We ran r²SCAN+rVV10 on bis(ethylcyclopentadienyl)ruthenium adsorbed on a full inhibitor layer of (dimethylamino)trimethylsilane (bound by SiMe3(NMe2) + H* → SiC3H9* + C2H7N; 2.5 per nm²), less one molecule per cell, on a-HfO$_{2}$ with a surface OH coverage of 6.7 per nm² (1.19 nm² cell) (remark: one patch of a glass that a learned potential made) and found that its d$_{min}$(H_molecule–Hf_surface) is 3.29 Å, its elevation of the precursor's Ru above the highest non-hydrogen atom of the undisturbed layer is -0.7 Å and its net Bader charge of the adsorbed molecule is -0.01 e.